Simulation summary

We ran DFT (PBEsol) on tetragonal Zr4PtGa in I422 and found that its energy of formation is -0.63 eV/atom.
We ran hybrid DFT (HSE06) on orthorhombic Hf2V2N3 in Imm2 (remark: doubtful: it includes the strain energy of another functional's geometry) and found that its energy of formation is -1.19 eV/atom.
We ran DFT (PBEsol) on HgMg3Te2Se2 in Amm2 and found that its energy of formation is -0.78 eV/atom.
When CuIn2 in R-3m is calculated with PET-MAD-S 1.6 (machine-learned potential), the energy of formation is 0.12 eV/atom.
When rhombohedral NaSbTe2 in R3m is calculated with PET-OMat-S (machine-learned potential), the energy of formation is -0.44 eV/atom.
When tetragonal Sr3Sc2Cu2O5S2 in I4/mmm is calculated with hybrid DFT (HSE06), the energy of formation is -2.56 eV/atom.
We ran DFT (r2SCAN) on tetragonal Mo2Ge3 in I4/mmm and found that its energy of formation is 0.05 eV/atom.
We ran PET-MAD-S 1.6 (machine-learned potential) on monoclinic Cu2GeSTeSe in P2_1 and found that its energy of formation is -0.24 eV/atom.
We ran DFT-LDA on monoclinic CuHg2AlSe3S in Cm (remark: doubtful: it includes the strain energy of another functional's geometry) and found that its energy of formation is -0.44 eV/atom.
We ran HSE06+D3(BJ) on trigonal SnMo3S6Te2 in P3m1 and found that its energy of formation is -0.61 eV/atom.
When tetragonal CaS3 in P-42_1m is calculated with optB88-vdW, the energy of formation is -1.17 eV/atom.
When PbCaF4 in I41/amd is calculated with hybrid DFT (HSE06), the energy of formation is -3.22 eV/atom.
When orthorhombic LaAuZn2Si in Imm2 is calculated with hybrid DFT (HSE06) (remark: doubtful: it includes the strain energy of another functional's geometry), the energy of formation is -0.59 eV/atom.
When monoclinic Sr2Zn2In2GaPb3 in C2 is calculated with N12, the energy of formation is -0.12 eV/atom.
We ran MACE-MPA-0 (machine-learned potential) on monoclinic Rb2LaYTe4 in P2/m and found that its energy of formation is -1.47 eV/atom.
When trigonal CGe5Si2 in P3m1 is calculated with PET-OMat-S (machine-learned potential), the energy of formation is 0.32 eV/atom.